First-principles data

MACE-MPA-0 (machine-learned potential) run on MnPd2Au3Ni6 (Pmm2, orthorhombic) finished: cell volume per atom = 13.9 Å³/atom
PBEsol run on Au3Ag2Zn2 (C2/m, monoclinic), Zn-site Mg, 1 in 8 finished: substitution energy E_sub = -0.78 eV